Formula  Case  Functional  Remark  Result
InGaZnO4 in a low-density amorphous state at 4.75 g/cm³  Ga atom (bonded to 5 O; 3.07 Å from the defect) at an O vacancy holding one H (charge +1; as H on metal; the missing O was bonded to 2 In and 1 Zn; nearest metals In at 1.7 Å, In at 2.4 Å, Ga at 3.1 Å, Zn at 3.3 Å and In at 3.6 Å)  HSE06 on r2SCAN geometries  such values missed their lab check; a learned potential made the glass  quadrupole interaction constant C_Q of the ⁷¹Ga nucleus -17.3 MHz
cation-deficient wurtzite ZnO with 2.08% of cation sites vacant to compensate In on 4.17% of cation sites  zero pressure, single Zn45In2O48 SQS realization, uniform (no nucleation or domain walls) switching through the layered hexagonal structure  r2SCAN+rVV10  -  volume per cation at the transition state 22.66 Å3; (c/a)_TS 1.301; computed band gap (at the transition state) 1.24 eV
fluorinated monoclinic HfO2(-111) surface at a F coverage of 18.3 nm⁻²  ligand transfer F* + BCl3 → Cl* + BFCl2, which hands Cl to a top Hf atom (originally bonded to 5 F and 3 O; already with 2 Cl in place of as many F; already 2.8 Å from its original site), 1.31 nm² surface cell  r2SCAN+rVV10  not checked against measurements; other bonds change too; the starting surface has a lower form; the surface is metastable, as it has a lower form  reaction energy ΔE = E(separated products) − E(separated reactants) -0.30 eV; reaction energy before product desorption, relative to the separated reactants -1.41 eV; E_des(product) 1.11 eV
gas-phase dissociative electron attachment e⁻ + RuCpH → RuCp⁻ + H  -  ωB97M-V//ωB97X-D3(BJ)  not checked against measurements; a ground state's spin is unsure  0 K thermochemical threshold energy 2.68 eV